DFT results

formula & system & functional & remark & result \\
\hline
restructured clean monoclinic HfO$_2$(001) slab & recoil ejection of Hf from the surface, Hf atom held by 5 Hf-O bonds to the surface, 0.92 Å below the outermost atom, recoil direction 50° from the outward normal with random open azimuth, 1.06 nm² cell, 0 K & HSE06 on r2SCAN geometries & not checked against measurements & unrelaxed removal energy of neutral Hf (all atoms fixed) 23.26 eV \\
Ir(111) surface with a 1/4 ML (2×2) oxygen overlayer in fcc hollow sites & C atom (in C4H12NSi; bonded to 3 H and Si; one of 2 alike) of reacted SiMe3(NMe2) (split into C4H12NSi (on Ir and O) and CH3 (on O)), areal coverage of 0.98 per square nanometer & PBEsol ΔSCF on r2SCAN+rVV10 geometries & not checked against measurements; other products may be lower; the hole is probably overscreened in this small cell & core-level C 1s binding-energy shift (relative to C bonded to 3 H and Si in gaseous SiMe3(NMe2), after adding the adsorbate-free surface's work function) 0.18 eV \\